Simulation summary

DFT-HSE06 run on In_i at the a-SiO2/a-InGaZnO4 interface (model no. 2), 0.6 Å into the amorphous SiO2 from interface 1, bonded to 6 O at charge +3, bonded to 6 O at charge +1 (remark: one site in one model; one charge is only metastable; includes a wider rearrangement of the stack; not converged with the cell's size; this method missed its lab check) finished: transition level above valence band of amorphous InGaZnO4 (+3/+2) = 3.04 eV, transition level below conduction band of amorphous InGaZnO4 (+3/+2) = -0.41 eV, transition level above valence band of amorphous SiO2 (+3/+2) = 4.48 eV, transition level below conduction band of amorphous SiO2 (+3/+2) = 2.99 eV
HISS run on oxygen vacancy with incorporated nitrogen near the interface between amorphous Al2O3 and the amorphous InGaZnO4 beneath it, 2.0 Å into the amorphous Al2O3 from interface 2 (remark: one site in one model; the same calculation in HSE06 missed its lab check) finished: transition level above valence band of amorphous InGaZnO4 (+1/0) = 2.35 eV
TASK run on Ga on Hf's site near the interface of amorphous HfO2 on amorphous InGaZnO4, 1.7 Å into the amorphous HfO2 from interface 2, at a site bonded to 6 O (remark: one site in one model; involves a charge at which the stack's own anions bond to each other; the same calculation in HSE06 missed its lab check) finished: transition level above valence band of amorphous InGaZnO4 (+1/-1) = 0.88 eV